## ordered W₀.₅Mo₀.₅O₃, free-standing 2D crystal, -0.8% biaxial strain in its plane
r2SCAN meta-GGA results
hole effective mass mh* harmonically averaged over directions: 1.158 m_e
strain energy: 1.914 meV per atom
mean normal membrane stress (tension positive): -1.865 N/m

## orthorhombic InAl₂Sb₃ [Imm2], +0.75% shear strain between [010] and [100]
mBJ results
hole effective mass mh* harmonically averaged over directions: 0.203 m_e